Calculated properties

When Pt₆Sr₅K in P6̄m2, no. 187 is calculated with r2SCAN+rVV10, the volume is 27.3 Å³ per atom. When Cd₂CaP₂ in P3̄m1, no. 164 is calculated with r2SCAN, of the electrons alone, at long wavelengths, the birefringence is 0.054 and the refractive index is 3.144. When titanyl fluoride in Cc, no. 9 is calculated with r2SCAN, of the electrons alone, the birefringence is 0.523 and the refractive index is 1.948. When Sc₂CuRbSe₄ in Cmcm, no. 63 is calculated with r2SCAN+rVV10, the mean electron effective mass is 0.94 electron masses. We ran DFT (PBEsol) on Ir₃CaB₄ in P6₃/m, no. 176 and found that its net magnetic moment is 0.00 μB per atom. When MgPdAs in F-43m is calculated with r2SCAN, from the optical spectrum, the plasma energy of the free electrons is 5.93 eV. We ran hybrid DFT (HSE06) on CdCu₂SiO₄ in C222, no. 21 and found that its volume is 15.1 Å³ per atom. When MgPd2As in Fm-3m is calculated with DFT (r2SCAN), the net magnetic moment is 0.00 μB per atom. When ZrBa₂TeO₆ in R3m, no. 160 is calculated with DFT (r2SCAN), the formation energy is -2.70 eV per atom. We ran hybrid DFT (HSE06) on chalcopyrite zinc germanium dinitride and found that its theoretical band gap is 3.02 eV. Experimentally, ZnGeN2 (Pna21) has a band gap of 3.2 eV. When CsCl-type CdLu in Pm3̄m, no. 221 is calculated with DFT (PBEsol), the resistivity at 300 K of a square wire 8 nm wide is 29.3 μΩ cm. We ran DFT (r2SCAN) on barium hafnium sulfide in Pnma, no. 62 and found that its density is 5.59 g/cm³, its energy above competing phases is -22 meV/atom and its cohesive energy is 5.59 eV/atom. When ordered Sn₀.₂Ge₀.₈Te in R3m, no. 160 is calculated with r2SCAN+rVV10, the volume is 28.1 Å³ per atom. When dysprosium oxide telluride in I4/mmm, no. 139 is calculated with DFT (r2SCAN), the formation energy is -3.30 eV per atom. We ran hybrid DFT (HSE06) on LiBeBi in Pnma and found that its theoretical least direct gap is 1.00 eV. When AlCu in Pm3̄m, no. 221 is calculated with DFT (PBEsol), the density is 5.83 g/cm³ and the states at Fermi level is 0.30 per eV per atom. Experimentally, AlCu (body-centered orthorhombic) has a density of 5.13 g/cm³.